Computed values

Compound & Case & Functional & Remark & Orders of magnitude in uptake-rate ratio, TiN(100) over SiO₂, at 150 °C & Orders of magnitude in uptake-rate ratio, TiN(100) over SiO₂, at 250 °C \\
\hline
uncovered TiN(100) compared with amorphous SiO₂ having an OH density of 4.1 nm⁻² & initial uptake of Mo(C6H6)2 after the inhibitor bis(dimethylamino)dimethylsilane (100 Pa; a layer with a one-molecule gap in each cell wherever it stays), precursor at 10 Pa & transition-state theory on optB88-vdW//r2SCAN+rVV10 (no better than guessing on published processes) & r2SCAN+rVV10 missed its lab check on sticking probabilities; first steps on ideal surfaces, not a film's selectivity; one patch of a glass that a learned potential made; the slab has a lower form; this approach missed its lab check on selectivity; uptake on SiO2 is rough; uptake on TiN(100) is rough & 4.5 & 3.8 \\